Calculated properties

formula; symmetry; theory; result
Na3AgS2; Ibam; GGA-PBE; net magnetic moment μ 0.00 Bohr magnetons per atom
EuRu2P2; I4/mmm; r²SCAN+rVV10; "maximum local magnetic moment 6.76 μB; magnetisation μ0M 0.95 T; magnitude of the spin polarization at the Fermi level 35 %; E(lowest non-FM order) − E(FM) 10 meV per magnetic atom"
KLaTi2O6; P4/mmm; r²SCAN+rVV10; atomic volume 11.8 Å³ per atom
Sc2Cu3Si; P6_3/mmc; r²SCAN; E_form -0.46 eV atom⁻¹
Na2EuTa2O7; I4/mmm; r²SCAN; net magnetic moment μ 0.00 Bohr magnetons per atom
CoCuAl2; Fm-3m; r²SCAN; atomic volume 12.2 Å³ per atom
KLiSi2O5; P2_1; r²SCAN; E_form -2.79 eV atom⁻¹
Ba3SrTa2O9; P6_3/mmc; r²SCAN; "theoretical density 6.70 g/cc; ΔE vs. competing phases 15 meV atom⁻¹; cohesion energy 6.55 eV atom⁻¹"
MnRu2O4; I4_1md; r²SCAN+U; theoretical density 6.80 g/cc
Au3Hg; R-3m; r²SCAN+rVV10; atomic volume 18.2 Å³ per atom
Lu2SnS4; Fd-3m; r²SCAN; calculated energy band gap 1.63 eV
BeCO3; P6_3/m; r²SCAN+rVV10; atomic volume 10.1 Å³ per atom